Relaxed structures from a DFT study of Cu on Al's site at the Al core of the 90° Shockley partial in AlAs (F-43m)

They can include metastable forms and reference structures, such as a clean host or a free molecule. Learned potentials proposed many of the starting structures, and made any amorphous part.

The defect in the dipole's cell (Al287As288Cu), relaxed in r2SCAN:
576
Lattice="19.6482 -19.728 0.0167 22.0094 19.728 -0.0284 0 0 16.0645" pbc="T T T"
As 15.693 -13.575 0.021
Al 18.012 -12.747 0.018
As 10.995 -10.3 0.029
As 17.982 -10.28 0.014
Al 13.326 -9.456 0.006
Al 20.302 -9.456 0.009
As 20.335 -6.992 0.007
As 27.185 -7.018 -0.001
Al 29.493 -6.255 0.018
Al 22.655 -6.159 0.001
Al 8.672 -6.11 0.02
As 29.52 -3.839 0.006
As 36.254 -3.721 0.045
As 8.659 -3.612 0.02
Al 3.882 -2.863 0.013
As 38.231 -0.419 -0.006
Al 13.755 0.508 0
As 35.486 2.822 0.022
As 7.663 2.939 0.002
Al 16.565 3.696 0.001
Al 37.803 3.683 0.003
As 30.66 6.073 0.027
As 16.695 6.151 0.006
As 23.625 6.167 -0.005
As 9.856 6.303 -0.004
Al 32.997 6.93 0.015
Al 12.168 7.037 -0.005
Al 19.008 6.984 0
Al 25.969 6.976 -0.001
As 19.054 9.443 0.005
As 12.165 9.463 -0.003
As 26.015 9.451 -0.001
Al 14.465 10.268 0.025
Al 21.363 10.281 -0.003
Al 28.348 10.276 0.011
As 21.343 12.744 -0.005
As 28.352 12.763 -0.001
Al 16.71 13.56 0.015
Al 23.655 13.571 -0.009
As 23.573 16.036 -0.018
Al 18.878 16.856 -0.003
Al 31.778 -2.948 0.116
As 31.472 -0.583 0.112
Al 35.845 0.346 0.099
Al 30.662 3.571 0.066
As 14.43 12.707 0.058
Al 24.328 0.416 1.924
As 22.097 19.309 1.949
As 17.014 -16.855 2.023
Al 19.318 -16.026 2.016
As 19.194 -13.566 2.019
As 26.075 -13.495 1.998
Al 14.485 -12.787 2.03
Al 21.498 -12.741 2.013
As 14.481 -10.298 2.022
As 21.455 -10.282 2.014
As 28.338 -10.221 2.01
Al 16.813 -9.461 2.022
Al 30.663 -9.48 2.017
Al 9.83 -9.444 2.037
Al 23.758 -9.45 2.009
As 30.654 -7.06 2.009
As 16.85 -6.984 2.022
As 23.777 -6.995 2.009
As 9.85 -6.945 2.031
Al 19.188 -6.165 2.014
Al 26.082 -6.171 2.006
Al 12.205 -6.148 1.992
As 5.107 -3.654 2.029
As 12.287 -3.674 1.954
As 19.304 -3.698 2.012
As 26.165 -3.72 2
Al 14.671 -2.859 1.998
Al 21.649 -2.864 1.998
Al 28.476 -2.922 1.997
Al 7.442 -2.795 2.04
As 28.788 -0.478 2.007
As 14.984 -0.4 1.951
As 21.949 -0.41 1.979
As 34.625 -0.431 2.046
Al 17.357 0.418 1.972
Al 39.395 0.417 1.972
Al 4.773 0.451 2.006
As 4.261 2.874 2.002
As 17.694 2.863 1.997
As 24.669 2.867 1.984
As 10.879 3.043 2.031
Al 34.229 3.539 2.042
Al 27.063 3.645 1.983
Al 20.023 3.702 1.993
Al 6.496 3.797 1.989
Al 13.212 3.773 2.032
As 27.136 6.124 1.998
As 34.163 6.052 2.015
As 13.273 6.21 2.015
As 20.153 6.161 2.003
Al 29.492 6.919 2.034
Al 15.585 6.994 2.016
Al 22.474 6.997 2
Al 8.704 7.083 1.992
As 15.607 9.439 2.023
As 29.517 9.417 2.017
As 22.525 9.462 2.004
Al 17.905 10.272 2.01
Al 24.848 10.287 2.003
As 17.875 12.725 2.009
As 24.841 12.76 2
Al 20.169 13.561 2.001
Al 27.167 13.595 2.005
As 20.071 16.016 1.989
Al 22.362 16.85 1.982
Al 32.927 -6.19 2.081
As 32.884 -3.751 2.145
Al 35.132 -2.803 2.054
As 7.244 -0.311 2.059
Al 10.872 0.639 2.117
As 31.802 2.731 2.115
Al 31.188 0.313 2.292
Al 27.64 0.399 3.92
Al 35.953 0.374 3.872
As 20.47 -16.859 4.028
Al 22.756 -16.021 4.031
As 15.705 -13.57 4.033
As 22.642 -13.566 4.025
Al 18.023 -12.745 4.028
Al 24.927 -12.72 4.025
As 10.995 -10.309 4.039
As 17.988 -10.279 4.026
As 24.888 -10.275 4.021
Al 13.323 -9.45 4.032
Al 20.306 -9.455 4.023
Al 27.183 -9.452 4.018
As 13.35 -6.961 4.028
As 20.335 -6.993 4.021
As 27.183 -7.024 4.015
Al 29.505 -6.311 4.012
Al 22.652 -6.161 4.016
Al 8.688 -6.067 4.041
Al 15.695 -6.14 4.031
As 29.498 -3.904 3.985
As 15.789 -3.66 4.041
As 22.759 -3.701 4.012
As 36.302 -3.733 4.019
As 8.715 -3.543 4.048
Al 3.837 -2.874 4.019
Al 11.172 -2.888 3.999
Al 18.164 -2.861 4.021
Al 25.081 -2.873 4.002
As 11.84 -0.504 3.973
As 3.546 -0.414 3.961
As 18.428 -0.404 4.026
As 25.322 -0.418 3.992
As 38.321 -0.415 3.998
Al 1.198 0.42 3.981
Al 20.811 0.423 3.995
As 28.198 2.822 4.025
As 35.517 2.833 4.03
As 14.313 2.879 4.012
As 21.158 2.871 3.999
As 7.548 3.048 4.026
Al 16.616 3.708 4.02
Al 23.508 3.7 3.989
Al 37.827 3.692 4.004
As 16.712 6.161 4.02
As 23.63 6.166 4.002
As 9.845 6.322 4.001
Al 32.996 6.921 4.019
Al 12.161 7.049 4.022
Al 19.021 6.988 4.013
Al 25.971 6.979 3.999
As 19.055 9.443 4.013
As 12.162 9.477 4.016
As 26.02 9.457 4.007
Al 14.47 10.263 4.028
Al 21.361 10.276 4.011
Al 28.355 10.286 4.015
As 14.449 12.698 4.042
As 21.334 12.736 4.007
As 28.366 12.78 4.01
Al 16.731 13.55 4.018
Al 23.642 13.559 4.005
As 23.542 16.02 3.994
Al 18.918 16.856 4.001
Al 14.097 0.428 4.07
Al 30.642 3.564 4.104
Al 9.808 3.907 4.06
As 30.651 6.065 4.064
Al 31.723 -3.021 4.187
Al 8.095 0.671 4.228
As 31.235 -0.613 4.711
Al 10.365 0.65 5.497
As 28.911 -0.604 5.755
As 34.933 -0.454 5.931
As 17.005 -16.855 6.049
Al 19.312 -16.028 6.046
As 19.189 -13.567 6.041
As 26.064 -13.504 6.05
Al 14.526 -12.749 6.042
Al 21.494 -12.741 6.039
As 14.501 -10.274 6.039
As 21.453 -10.281 6.034
As 28.337 -10.223 6.03
Al 16.829 -9.451 6.035
Al 30.656 -9.467 6.04
Al 9.83 -9.449 6.043
Al 23.756 -9.448 6.031
As 9.845 -6.953 6.044
As 16.862 -6.98 6.031
As 23.778 -6.994 6.027
As 30.656 -7.038 6.039
Al 19.195 -6.16 6.029
Al 26.086 -6.182 6.023
As 5.027 -3.718 6.027
As 19.31 -3.696 6.026
As 26.163 -3.736 6.013
Al 28.487 -3.017 5.981
Al 21.648 -2.862 6.02
Al 35.17 -2.916 6.024
Al 7.333 -2.84 6.028
As 6.798 -0.423 6.019
As 21.917 -0.406 6.018
Al 4.52 0.415 6.036
Al 24.26 0.443 6
Al 39.431 0.425 5.995
As 4.218 2.871 6.033
As 17.721 2.865 6.028
As 24.639 2.887 6.012
As 10.971 2.985 5.977
Al 20.041 3.7 6.016
Al 27.015 3.692 5.998
Al 34.319 3.667 6.042
Al 13.259 3.767 6.022
As 34.211 6.138 6.029
As 13.292 6.207 6.013
As 20.159 6.161 6.02
As 27.118 6.157 6.019
Al 29.474 6.947 6.043
Al 15.596 7.006 6.029
Al 22.478 6.987 6.014
Al 8.698 7.075 6.015
As 15.611 9.449 6.034
As 22.517 9.449 6.018
As 29.509 9.433 6.028
Al 17.915 10.265 6.022
Al 24.838 10.263 6.016
As 17.886 12.712 6.016
As 24.811 12.728 6.013
Al 27.129 13.549 6.012
Al 20.177 13.558 6.019
As 20.08 16.015 6.01
Al 22.368 16.852 6.008
As 22.136 19.317 5.998
Al 32.962 -6.261 6.079
Al 12.192 -6.121 6.05
As 32.938 -3.83 6.131
As 12.255 -3.632 6.074
Al 14.653 -2.814 6.074
Al 17.331 0.421 6.083
As 31.974 2.811 6.136
Al 6.464 3.781 6.053
As 14.951 -0.358 6.21
Al 32.676 0.428 6.396
As 10.178 -0.434 7.699
As 25.5 -0.402 7.932
Al 27.907 0.416 7.86
Al 36.01 0.381 7.932
As 17.987 -10.279 8.045
As 24.907 -10.246 8.043
Al 13.326 -9.456 8.05
Al 20.306 -9.452 8.042
Al 27.206 -9.413 8.036
As 13.364 -6.974 8.043
As 20.34 -6.987 8.037
As 27.232 -6.968 8.033
Al 8.615 -6.169 8.048
Al 15.709 -6.16 8.045
Al 22.659 -6.152 8.033
Al 29.552 -6.192 8.041
As 36.307 -3.779 8.027
As 8.532 -3.706 8.039
As 15.823 -3.694 8.048
As 22.779 -3.688 8.024
As 29.62 -3.734 8.027
Al 3.836 -2.883 8.049
Al 18.183 -2.873 8.043
Al 25.106 -2.85 8.011
Al 10.839 -2.816 7.962
As 38.341 -0.429 8.013
Al 7.91 0.39 8.021
Al 20.82 0.426 8.036
As 7.634 2.866 7.995
As 21.155 2.876 8.036
As 28.23 2.856 7.982
As 14.384 3.01 8.037
Al 23.499 3.709 8.025
Al 37.829 3.69 8.038
Al 9.858 3.822 7.973
Al 16.668 3.769 8.036
As 16.743 6.21 8.036
As 23.618 6.168 8.031
As 9.848 6.254 7.995
Al 32.996 6.936 8.034
Al 12.157 7.025 8.014
Al 19.044 7.014 8.032
Al 25.957 6.971 8.033
As 25.996 9.438 8.032
As 12.161 9.454 8.018
As 19.065 9.465 8.036
Al 14.468 10.246 8.048
Al 28.327 10.248 8.038
Al 21.371 10.283 8.03
As 21.335 12.74 8.031
As 28.305 12.718 8.025
Al 16.74 13.506 8.027
Al 23.644 13.556 8.026
As 23.541 16.016 8.022
Al 18.921 16.834 8.024
As 20.47 -16.86 8.063
Al 22.755 -16.021 8.063
As 15.698 -13.573 8.056
As 22.649 -13.56 8.051
Al 18.02 -12.746 8.051
Al 24.932 -12.697 8.055
As 10.994 -10.299 8.056
As 3.538 -0.424 8.109
As 18.479 -0.421 8.067
Al 1.192 0.416 8.075
As 35.507 2.82 8.055
Al 30.647 3.611 8.084
As 30.651 6.097 8.051
As 14.446 12.684 8.079
Al 31.951 -3.011 8.202
Al 13.89 0.624 8.294
As 32.521 -0.608 8.692
Al 11.539 0.675 9.379
As 34.789 -0.608 9.821
As 12.224 -3.563 9.944
As 28.808 -0.465 9.912
As 26.09 -13.549 10.04
As 21.459 -10.276 10.049
As 28.337 -10.242 10.033
Al 30.657 -9.494 10.039
Al 23.762 -9.438 10.049
As 30.649 -7.07 10.038
As 23.789 -6.982 10.04
As 9.848 -6.948 10.049
Al 19.193 -6.169 10.048
Al 26.097 -6.159 10.037
Al 12.183 -6.073 10.012
As 19.318 -3.704 10.048
As 26.189 -3.703 10.02
Al 21.659 -2.861 10.033
Al 28.508 -2.922 10.024
Al 14.658 -2.835 10.036
As 21.978 -0.408 10.019
Al 24.345 0.428 9.967
Al 39.385 0.423 10.045
As 4.277 2.865 10.044
As 24.668 2.877 10.022
As 10.961 3.009 9.961
Al 6.545 3.725 10.003
Al 20.03 3.706 10.05
Al 27.055 3.66 10.025
Al 13.224 3.854 9.998
As 27.132 6.134 10.035
As 34.156 6.061 10.04
As 20.155 6.166 10.045
As 13.295 6.275 10.036
Al 15.607 7.02 10.043
Al 22.474 6.993 10.043
Al 8.711 7.056 9.999
As 29.513 9.425 10.047
As 22.516 9.455 10.043
Al 17.917 10.277 10.048
Al 24.838 10.271 10.042
As 24.817 12.738 10.039
Al 20.175 13.557 10.043
Al 27.138 13.559 10.037
As 20.071 16.014 10.042
Al 22.362 16.847 10.036
As 17.015 -16.853 10.07
Al 19.321 -16.023 10.071
As 19.193 -13.564 10.06
Al 14.485 -12.788 10.063
Al 21.497 -12.736 10.057
As 14.482 -10.302 10.058
Al 16.816 -9.468 10.054
Al 9.832 -9.443 10.064
As 16.858 -6.996 10.053
Al 32.948 -6.298 10.131
As 5.046 -3.7 10.059
Al 35.17 -3.037 10.053
Al 7.366 -2.855 10.07
Al 4.705 0.425 10.105
Al 17.401 0.415 10.102
As 31.765 2.78 10.137
As 17.711 2.868 10.055
Al 34.21 3.558 10.052
Al 29.485 6.936 10.066
As 15.619 9.457 10.057
As 17.88 12.727 10.054
As 22.082 19.307 10.05
As 32.911 -3.875 10.239
As 7.098 -0.391 10.179
As 15.073 -0.412 10.167
Al 31.07 0.398 10.373
As 11.152 -0.307 11.729
Al 27.713 0.387 11.921
Al 24.945 -12.737 12.049
Al 27.189 -9.465 12.046
As 27.183 -7.032 12.044
As 13.341 -6.934 12.033
Al 29.504 -6.315 12.046
Al 22.655 -6.158 12.046
As 29.496 -3.904 12.017
As 22.773 -3.699 12.038
As 8.678 -3.61 12.047
Al 25.096 -2.867 12.029
Al 11.058 -2.775 11.974
As 25.379 -0.414 12.007
As 38.163 -0.422 11.985
Al 35.763 0.399 11.995
Al 13.727 0.479 12.041
As 28.209 2.823 12.049
As 35.472 2.847 12.048
As 7.698 2.924 12.006
As 14.226 2.903 12.021
Al 16.558 3.694 12.042
Al 23.514 3.698 12.041
Al 37.813 3.68 12.038
Al 9.915 3.876 12.004
As 23.63 6.163 12.045
As 9.865 6.297 12
Al 25.972 6.972 12.047
Al 12.164 7.064 12.042
As 26.015 9.447 12.046
As 12.159 9.487 12.046
As 28.353 12.761 12.041
Al 23.642 13.558 12.048
As 23.547 16.021 12.046
Al 18.895 16.853 12.041
As 20.494 -16.858 12.075
Al 22.786 -16.025 12.066
As 15.69 -13.582 12.067
As 22.653 -13.57 12.062
Al 18.012 -12.753 12.064
As 10.994 -10.3 12.07
As 17.984 -10.288 12.06
As 24.894 -10.288 12.051
Al 20.303 -9.46 12.055
Al 13.317 -9.431 12.054
As 20.34 -6.998 12.051
Al 15.7 -6.154 12.057
Al 8.675 -6.106 12.06
As 15.797 -3.687 12.054
As 36.287 -3.748 12.103
Al 3.849 -2.882 12.072
Al 18.172 -2.872 12.053
As 3.573 -0.421 12.096
As 18.508 -0.422 12.099
Al 1.206 0.419 12.078
Al 20.869 0.42 12.055
Al 8.427 0.565 12.066
As 21.164 2.872 12.051
Al 30.63 3.613 12.147
As 30.645 6.099 12.095
As 16.696 6.153 12.054
Al 32.995 6.931 12.055
Al 19.007 6.984 12.05
As 19.049 9.444 12.058
Al 14.476 10.239 12.074
Al 21.358 10.275 12.052
Al 28.348 10.275 12.053
As 14.455 12.665 12.111
As 21.332 12.737 12.054
Al 16.728 13.529 12.071
Al 31.722 -3.021 12.224
As 31.215 -0.61 12.618
As 28.897 -0.623 13.796
Cu 10.634 0.712 13.796
As 26.144 -3.746 14.042
As 12.224 -3.592 14.027
Al 28.469 -3.037 14.028
As 34.837 -0.455 14.049
As 7.222 -0.368 14.036
Al 24.327 0.425 14.048
Al 39.306 0.411 14.03
As 4.308 2.873 14.047
As 24.66 2.876 14.05
As 10.9 3.018 14.022
Al 6.575 3.738 14.024
Al 13.164 3.798 14.025
As 13.282 6.231 14.047
Al 8.729 7.052 14.026
Al 27.162 13.575 14.05
Al 22.357 16.858 14.048
As 22.05 19.316 14.031
As 16.989 -16.858 14.078
Al 19.305 -16.035 14.074
As 19.181 -13.574 14.073
As 26.103 -13.542 14.055
Al 14.52 -12.744 14.076
Al 21.488 -12.748 14.066
As 14.497 -10.269 14.059
As 21.448 -10.288 14.064
As 28.341 -10.245 14.056
Al 16.827 -9.455 14.067
Al 23.751 -9.455 14.054
Al 30.655 -9.475 14.074
Al 9.833 -9.446 14.083
As 30.636 -7.051 14.077
As 16.865 -6.989 14.059
As 23.768 -7.002 14.054
As 9.85 -6.947 14.073
Al 32.936 -6.259 14.122
Al 19.199 -6.169 14.059
Al 26.076 -6.193 14.052
Al 12.185 -6.093 14.05
As 5.098 -3.677 14.069
As 19.321 -3.709 14.052
Al 14.625 -2.856 14.057
Al 21.663 -2.868 14.051
Al 35.104 -2.911 14.098
Al 7.437 -2.845 14.059
As 14.843 -0.39 14.063
As 21.981 -0.418 14.058
Al 4.767 0.442 14.053
Al 17.286 0.42 14.058
As 31.957 2.838 14.135
As 17.664 2.86 14.054
Al 20.008 3.694 14.051
Al 27.038 3.667 14.052
Al 34.288 3.676 14.091
As 27.13 6.14 14.058
As 34.208 6.146 14.062
As 20.145 6.155 14.056
Al 29.48 6.948 14.095
Al 15.587 7.004 14.063
Al 22.471 6.987 14.052
As 15.612 9.445 14.085
As 29.513 9.436 14.068
As 22.522 9.453 14.055
Al 17.908 10.275 14.067
Al 24.847 10.275 14.054
As 17.876 12.727 14.08
As 24.836 12.747 14.051
Al 20.167 13.57 14.059
As 20.062 16.031 14.055
As 32.883 -3.836 14.183
Al 32.557 0.431 14.352
Al 28.002 0.353 15.943
Al 24.935 -12.713 16.05
As 13.361 -6.973 16.046
As 18.462 -0.427 16.036
As 25.535 -0.414 15.995
As 11.033 -0.308 15.957
Al 1.229 0.42 16.047
Al 20.821 0.418 16.038
Al 8.266 0.558 16.04
As 28.254 2.816 16.028
Al 9.878 3.888 16.011
As 20.492 -16.86 16.072
Al 22.783 -16.027 16.065
As 22.653 -13.57 16.068
As 24.892 -10.269 16.06
Al 27.19 -9.45 16.061
Al 15.708 -6.162 16.065
As 15.813 -3.693 16.051
As 22.777 -3.697 16.061
Al 18.179 -2.881 16.056
Al 11.028 -2.808 16.062
Al 25.103 -2.849 16.05
As 3.634 -0.4 16.061
As 14.219 2.918 16.052
As 21.151 2.869 16.052
Al 23.504 3.704 16.052
